DFT results

Si–O bond cleavage in the borosilicate glass cluster model Si(OH)3–OB(OH)3⁻ by aqueous OH⁻, extra explicit waters: 3, etchant: 1 M, mechanism: associative by PBE0-D3(BJ)/SMD//B3LYP-D4 (remark: this method missed its lab check; continuum solvation is poor at so high a charge) -> Gibbs energy of activation at 25 °C taken as the largest increase from the reactants or any preceding minimum 69.3 kJ mol⁻¹, log10 of the pseudo-first-order Eyring rate constant per bond in s⁻¹ at 25 °C and 1 mol/L etchant 0.7
aq. Br2 oxidation of InCl2(H2O)-SbH2 (In-Sb bond, InSb cluster model), microsolvated by 3 additional H2O, etchant at 1 M, multistep oxidative route, not the lowest identified by ωB97M-V/C-PCM//B3LYP-D4 (remark: this method missed its lab check; rough, as a constrained structure stands in for a saddle; the vibrations don't confirm a saddle; the metal has fewer neighbors than in many solids, so may react far more easily than its film; the metal may hold too few waters; ωB97M-V's barriers on metals are below measured ones) -> Gibbs energy of activation at 25 °C taken as the largest increase from the reactants or any preceding minimum 55.2 kJ mol⁻¹
the aqueous cleavage of the Ge-Ge bond of GeH2(GeH3)-GeH3 (a cluster model of germanium) by water (helped by ethylenediamine), 3 further explicit waters, etchant at 1 mol/L, direct path with no adduct by r2SCAN-D4/SMD//B3LYP-D4 (remark: this method missed its lab check; ωB97M-V's barriers for Ge and SiGe are far above those from measured etch rates) -> Gibbs energy of activation at 25 °C taken as the largest increase from the reactants or any preceding minimum 119.8 kJ mol⁻¹, log10 of the pseudo-first-order Eyring rate constant per bond in s⁻¹ at 25 °C and 1 mol/L etchant -8.2
Ge–H bond cleavage in Ge(OH)3-H by HF in aqueous solution, extra explicit waters: 3, etchant: 1 M, mechanism: associative by ωB97M-V/SMD//B3LYP-D4 (remark: this method missed its lab check; ωB97M-V's barriers for Ge and SiGe are far above those from measured etch rates) -> Gibbs energy of activation at 25 °C taken as the largest increase from the reactants or any preceding minimum 121.3 kJ mol⁻¹, log10 of the pseudo-first-order Eyring rate constant per bond in s⁻¹ at 25 °C and 1 mol/L etchant -8.5, log k2 (Eyring, per bond, k2 in M⁻¹ s⁻¹, 25 °C, infinite dilution) -8.5
aqueous cleavage of the Sn-O bond of Sn(OH)3-OZn(OH)(H2O)2 (a cluster model of an oxide of In, Ga, Zn or Sn, such as IGZO or ITO) by H2O2 (keeping its O-O bond), plus 3 explicit H2O, etchant conc. 1 M, route beginning with attachment of the incoming group to the metal by ωB97M-V/C-PCM//B3LYP-D4 (remark: this method missed its lab check; another path, with a much lower barrier, may be taken instead; the metal has fewer neighbors than in many solids, so may react far more easily than its film; the metal may hold too few waters; ωB97M-V's barriers on metals are below measured ones; forms with a further bridge, which can be much lower, were left out) -> Gibbs energy of activation at 25 °C taken as the largest increase from the reactants or any preceding minimum 69.8 kJ mol⁻¹, log10 of the pseudo-first-order Eyring rate constant per bond in s⁻¹ at 25 °C and 1 mol/L etchant 0.6
aqueous cleavage of the Ge-O bond of GeH2(SiH3)-OH (a cluster model of SiGe) by OH⁻, extra explicit waters: 3, etchant: 1 M, mechanism: associative by PBE0-D3(BJ)/SMD//B3LYP-D4 (remark: this method missed its lab check) -> Gibbs energy of activation at 25 °C taken as the largest increase from the reactants or any preceding minimum 40.8 kJ mol⁻¹, log10 of the pseudo-first-order Eyring rate constant per bond in s⁻¹ at 25 °C and 1 mol/L etchant 5.6
oxidative attack of H2O2 on the Si–Si bond of Si(SiH3)3–SiH3 (a cluster representing silicon) in water, 3 additional explicit water molecules, 1 M etchant, stepwise oxidation by ωB97M-V/C-PCM//B3LYP-D4 (remark: this method missed its lab check) -> Gibbs energy of activation at 25 °C taken as the largest increase from the reactants or any preceding minimum 140.7 kJ mol⁻¹, log10 of the pseudo-first-order Eyring rate constant per bond in s⁻¹ at 25 °C and 1 mol/L etchant -11.9
Ge–Ge oxidation by HOCl(aq) in the Ge(GeH3)(OH)2-GeH3 cluster model of Ge, 3 additional explicit water molecules, 1 M etchant, stepwise oxidation by r2SCAN-D4/SMD//B3LYP-D4 (remark: this method missed its lab check; B3LYP-D4 and ωB97M-V disagree, so the saddle may be misplaced; ωB97M-V's barriers for Ge and SiGe are far above those from measured etch rates) -> Gibbs energy of activation at 25 °C taken as the largest increase from the reactants or any preceding minimum 55.3 kJ mol⁻¹, log10 of the pseudo-first-order Eyring rate constant per bond in s⁻¹ at 25 °C and 1 mol/L etchant 3.1
cleavage of the Zr–O bond by HCl in water for the Zr(OH)2F-OZr(OH)3 cluster model of ZrO2, with 3 extra waters treated explicitly, 1 mol L⁻¹ preassembled etchant, metal first coordinates the incoming group by PBE0-D3(BJ)/SMD//B3LYP-D4 (remark: this method missed its lab check; the metal has fewer neighbors than in many solids, so may react far more easily than its film; the metal may hold too few waters; ωB97M-V's barriers on metals are below measured ones; forms with a further bridge, which can be much lower, were left out) -> Gibbs energy of activation at 25 °C taken as the largest increase from the reactants or any preceding minimum 46.2 kJ mol⁻¹, log10(k_Eyring/s⁻¹) per bond at 25 °C with 1 mol/L pre-associated etchant 4.7
Si–O bond-breaking reaction in aqueous HF2⁻ etching of strained SiO2, modeled at SiF2-O in the ring cluster SiF2O(SiH2O), with 3 extra explicit water molecules and 1 M etchant, via an associative route other than the lowest route identified by ωB97M-V/C-PCM//B3LYP-D4 (remark: this method missed its lab check; rough, as a constrained structure stands in for a saddle) -> Gibbs energy of activation at 25 °C taken as the largest increase from the reactants or any preceding minimum 36.0 kJ mol⁻¹
aqueous cleavage of the Si-N bond of Si(OH)3-N(SiH3)2 (a cluster model of silicon nitride) by water (helped by NH4⁺), extra explicit waters: 3, etchant: 1 M, mechanism: associative by LC-ωPBE-D3(BJ)/SMD//B3LYP-D4 (remark: this method missed its lab check; ωB97M-V's Si-N barriers are far below those from measured etch rates) -> Gibbs energy of activation at 25 °C taken as the largest increase from the reactants or any preceding minimum 98.8 kJ mol⁻¹, log10 of the pseudo-first-order Eyring rate constant per bond in s⁻¹ at 25 °C and 1 mol/L etchant -4.5
aqueous cleavage of the Si-Si bond of SiH3-SiH3 (a cluster model of silicon) by water, +3 explicit H2O, pure H2O, direct, no adduct by LC-ωPBE-D3(BJ)/SMD//B3LYP-D4 (remark: this method missed its lab check) -> Gibbs energy of activation at 25 °C taken as the largest increase from the reactants or any preceding minimum 141.9 kJ mol⁻¹, log10 of the Eyring rate constant per bond (s⁻¹) in pure water at 25 °C -12.1
aqueous cleavage of the Si-O bond of Si((CH2)3NH2)(OH)2-OSiH3 (a cluster model of a low-k film or a silane's monolayer) by HF with H3O⁺, explicit solvation by 3 extra waters, 1 molar etchant in preassociated form, associative channel by ωB97M-V/C-PCM//B3LYP-D4 (remark: this method missed its lab check) -> Gibbs energy of activation at 25 °C taken as the largest increase from the reactants or any preceding minimum 39.1 kJ mol⁻¹, log10(k_Eyring/s⁻¹) per bond at 25 °C with 1 mol/L pre-associated etchant 6.0
scission of the Si-N bond of Si(NH2)3-NHSi(OH)3 (a Si3N4 model cluster) by HF2⁻ in aqueous solution, extra explicit waters: 3, etchant: 1 M, mechanism: associative by ωB97M-V/C-PCM//B3LYP-D4 (remark: this method missed its lab check; probably overstates the barrier, as another protonated group would leave first; ωB97M-V's Si-N barriers are far below those from measured etch rates) -> Gibbs energy of activation at 25 °C taken as the largest increase from the reactants or any preceding minimum 50.8 kJ mol⁻¹, log10 of the pseudo-first-order Eyring rate constant per bond in s⁻¹ at 25 °C and 1 mol/L etchant 3.9
oxidation of the Ge–Ge bond in the germanium cluster model GeH2(GeH3)–GeH3 by ClO⁻ in aqueous solution, 3 extra explicit waters, c(etchant) = 1 mol/L, oxidation in one step by PBE0-D3(BJ)/SMD//B3LYP-D4 (remark: this method missed its lab check; ωB97M-V's barriers for Ge and SiGe are far above those from measured etch rates) -> Gibbs energy of activation at 25 °C taken as the largest increase from the reactants or any preceding minimum 113.7 kJ mol⁻¹, log10 of the pseudo-first-order Eyring rate constant per bond in s⁻¹ at 25 °C and 1 mol/L etchant -7.1
aqueous-phase Si–O bond scission via O-attack of NH2OH on the SiO2 model cluster SiF3-OSi(OH)3, extra explicit waters: 3, etchant: 1 M, mechanism: associative by r2SCAN-D4/SMD//B3LYP-D4 (remark: this method missed its lab check; a lower path may exist) -> Gibbs energy of activation at 25 °C taken as the largest increase from the reactants or any preceding minimum 40.3 kJ mol⁻¹, log10 of the pseudo-first-order Eyring rate constant per bond in s⁻¹ at 25 °C and 1 mol/L etchant 5.7
aqueous oxidation of the Si-Si bond of SiH2-Si on an edge of a ten-atom cage cut from silicon and capped with H, as on a (100) face (a cluster model of silicon) by peracetic acid, 3 extra explicit waters, c(etchant) = 1 mol/L, oxidation in one step by ωB97M-V/SMD//B3LYP-D4 (remark: this method missed its lab check) -> Gibbs energy of activation at 25 °C taken as the largest increase from the reactants or any preceding minimum 120.6 kJ mol⁻¹, log10 of the pseudo-first-order Eyring rate constant per bond in s⁻¹ at 25 °C and 1 mol/L etchant -8.3, log k2 (Eyring, per bond, k2 in M⁻¹ s⁻¹, 25 °C, infinite dilution) -8.3
the aqueous cleavage of the Si-Si bond of Si(SiH3)2(OH)-SiH3 (a cluster model of silicon) by water (helped by F⁻), 3 further explicit waters, etchant at 1 mol/L, direct path with no adduct by LC-ωPBE-D3(BJ)/SMD//B3LYP-D4 (remark: this method missed its lab check) -> Gibbs energy of activation at 25 °C taken as the largest increase from the reactants or any preceding minimum 102.0 kJ mol⁻¹, log10 of the pseudo-first-order Eyring rate constant per bond in s⁻¹ at 25 °C and 1 mol/L etchant -5.1
cleavage of the Si–O bond by NH3 in water for the SiF3-OSiH3 cluster model of SiO2, with 3 extra explicit water molecules and 1 M etchant, via an associative route other than the lowest route identified by ωB97M-V/C-PCM//B3LYP-D4 (remark: this method missed its lab check; rough, as a constrained structure stands in for a saddle) -> Gibbs energy of activation at 25 °C taken as the largest increase from the reactants or any preceding minimum 85.4 kJ mol⁻¹
aqueous germanium–germanium bond oxidation in the GeF3–GeH3 cluster model of Ge with peracetic acid as the oxidant, 3 additional explicit water molecules, 1 M etchant, stepwise oxidation by PBE0-D3(BJ)/SMD//B3LYP-D4 (remark: this method missed its lab check; B3LYP-D4 and ωB97M-V disagree, so the saddle may be misplaced; ωB97M-V's barriers for Ge and SiGe are far above those from measured etch rates) -> Gibbs energy of activation at 25 °C taken as the largest increase from the reactants or any preceding minimum 77.6 kJ mol⁻¹, log10 of the pseudo-first-order Eyring rate constant per bond in s⁻¹ at 25 °C and 1 mol/L etchant -0.8
Si-Si bond oxidation by peracetic acid in water (Si cluster model Si(SiH3)2(OH)-SiH3), 3 additional explicit water molecules, 1 M etchant, single-step oxidation, alternative to the lowest pathway found by ωB97M-V/C-PCM//B3LYP-D4 (remark: this method missed its lab check) -> Gibbs energy of activation at 25 °C taken as the largest increase from the reactants or any preceding minimum 109.3 kJ mol⁻¹
aq. H2O2 oxidation of SiH(GeH3)(SiH3)-GeH3 (Si-Ge bond, SiGe cluster model), 3 additional explicit water molecules, 1 M etchant, single-step oxidation, alternative to the lowest pathway found by ωB97M-V/SMD//B3LYP-D4 (remark: this method missed its lab check; ωB97M-V's barriers for Ge and SiGe are far above those from measured etch rates) -> Gibbs energy of activation at 25 °C taken as the largest increase from the reactants or any preceding minimum 149.3 kJ mol⁻¹
Si–Si bond breaking by HF attack on Si(SiH3)(OH)F-SiH3 in water (cluster model for Si), with 3 extra explicit water molecules and 1 M etchant, via an associative route other than the lowest route identified by PBE0-D3(BJ)/SMD//B3LYP-D4 (remark: this method missed its lab check) -> Gibbs energy of activation at 25 °C taken as the largest increase from the reactants or any preceding minimum 79.4 kJ mol⁻¹
the aqueous cleavage of the Si-Si bond of SiH2(OH)-SiH2SiH3 (a cluster model of silicon) by HF2⁻, 3 further explicit waters, etchant at 1 mol/L, associative path by DLPNO-CCSD(T)/CBS//B3LYP-D4 plus ωB97M-V/SMD solvation (remark: this method missed its lab check) -> Gibbs energy of activation at 25 °C taken as the largest increase from the reactants or any preceding minimum 62.8 kJ mol⁻¹, log10 of the pseudo-first-order Eyring rate constant per bond in s⁻¹ at 25 °C and 1 mol/L etchant 1.8
cleavage of the Zr–O bond by H3PO4 in water for the ZrF3-OZr(OH)3 cluster model of ZrO2, microsolvated by 3 additional H2O, etchant at 1 M, associative route (new group binds the metal first), not the lowest identified by ωB97M-V/SMD//B3LYP-D4 (remark: this method missed its lab check; the metal has fewer neighbors than in many solids, so may react far more easily than its film; the metal may hold too few waters; ωB97M-V's barriers on metals are below measured ones; forms with a further bridge, which can be much lower, were left out) -> Gibbs energy of activation at 25 °C taken as the largest increase from the reactants or any preceding minimum 67.1 kJ mol⁻¹
the aqueous cleavage of the Si-N bond of Si(OH)3-NHSiH3 (a cluster model of silicon nitride) by acid hydrolysis with H3O⁺, 3 further explicit waters, etchant at 1 mol/L, an alternative to the lowest path found, associative path by PBE0-D3(BJ)/SMD//B3LYP-D4 (remark: this method missed its lab check; ωB97M-V's Si-N barriers are far below those from measured etch rates) -> Gibbs energy of activation at 25 °C taken as the largest increase from the reactants or any preceding minimum 46.4 kJ mol⁻¹
the aqueous cleavage of the Si-O bond of Si(CH3)3-OSiH3 (a cluster model of a low-k organosilicate) by H2F3⁻, 3 further explicit waters, etchant at 1 mol/L, direct path with no adduct by r2SCAN-D4/SMD//B3LYP-D4 (remark: this method missed its lab check) -> Gibbs energy of activation at 25 °C taken as the largest increase from the reactants or any preceding minimum 80.4 kJ mol⁻¹, log10 of the pseudo-first-order Eyring rate constant per bond in s⁻¹ at 25 °C and 1 mol/L etchant -1.3
the aqueous oxidation of the Si-Sn bond of SiF3-SnH3 (a cluster model of SiGeSn) by peracetic acid, 3 further explicit waters, etchant at 1 mol/L, multistep oxidation by ωB97M-V/C-PCM//B3LYP-D4 (remark: this method missed its lab check) -> Gibbs energy of activation at 25 °C taken as the largest increase from the reactants or any preceding minimum 56.7 kJ mol⁻¹, log10 of the pseudo-first-order Eyring rate constant per bond in s⁻¹ at 25 °C and 1 mol/L etchant 2.9
aqueous cleavage of the Sn-O bond of Sn(OH)3-OZn(OH)(H2O)2 (a cluster model of an oxide of In, Ga, Zn or Sn, such as IGZO or ITO) by HF2⁻, microsolvated by 3 additional H2O, etchant at 1 M, associative route (new group binds the metal first), not the lowest identified by LC-ωPBE-D3(BJ)/SMD//B3LYP-D4 (remark: this method missed its lab check; the metal has fewer neighbors than in many solids, so may react far more easily than its film; the metal may hold too few waters; ωB97M-V's barriers on metals are below measured ones; forms with a further bridge, which can be much lower, were left out) -> Gibbs energy of activation at 25 °C taken as the largest increase from the reactants or any preceding minimum 68.7 kJ mol⁻¹
Ge-Si oxidation reaction of Ge(GeH3)2(OH)-SiH3 (a molecular model of SiGe) with aqueous peroxyacetic acid, 3 additional explicit water molecules, 1 M etchant, stepwise oxidation by LC-ωPBE-D3(BJ)/SMD//B3LYP-D4 (remark: this method missed its lab check; the vibrations don't confirm a saddle; ωB97M-V's barriers for Ge and SiGe are far above those from measured etch rates) -> Gibbs energy of activation at 25 °C taken as the largest increase from the reactants or any preceding minimum 87.3 kJ mol⁻¹, log10 of the pseudo-first-order Eyring rate constant per bond in s⁻¹ at 25 °C and 1 mol/L etchant -2.5
water-induced Ge–O bond scission in aqueous GeCl(OH)2-OGeH3 (a molecular model of GeO2), 3 additional explicit water molecules, pure water, associative mechanism by r2SCAN-D4/SMD//B3LYP-D4 (remark: this method missed its lab check) -> Gibbs energy of activation at 25 °C taken as the largest increase from the reactants or any preceding minimum 26.0 kJ mol⁻¹, log10 of the Eyring rate constant per bond (s⁻¹) in pure water at 25 °C 8.2
cleavage of the Zr–O bond by NH3 in water for the Zr(OH)3-OZr(OH)3 cluster model of ZrO2, plus 3 explicit H2O, etchant conc. 1 M, route beginning with attachment of the incoming group to the metal by ωB97M-V/C-PCM//B3LYP-D4 (remark: this method missed its lab check; the metal has fewer neighbors than in many solids, so may react far more easily than its film; the metal may hold too few waters; ωB97M-V's barriers on metals are below measured ones; forms with a further bridge, which can be much lower, were left out) -> Gibbs energy of activation at 25 °C taken as the largest increase from the reactants or any preceding minimum 80.1 kJ mol⁻¹, log10 of the pseudo-first-order Eyring rate constant per bond in s⁻¹ at 25 °C and 1 mol/L etchant -1.2